DFT results

According to HSE, Li2FeCoO4 (space group C2/m) has a largest spin moment on one atom of 4.024 μB.
According to PBE+U, La8Mn4O17 (space group C2) has a computed gap between filled and empty bands at the mesh's k-points, which can be wider than the band gap (0 if under 0.1 eV) of 0.88 eV.
At the GGA-PBE level, Cu$_{12}$Sn$_2$SiGe (space group #42) (-3% equibiaxial strain in (010), other strain components zero) shows a density of states within about 0.4 eV of the Fermi level of 0.246 states/eV per atom and a mean in-plane stress, positive in tension of -9.634 GPa.
At the PET-MAD-S 1.6 (machine-learned potential) level, Cs$_2$FBr (space group #166) (lattice fixed to that of Cs$_2$FCl) shows a lowest optical phonon at the zone centre (negative if imaginary) of 58.98 cm⁻¹.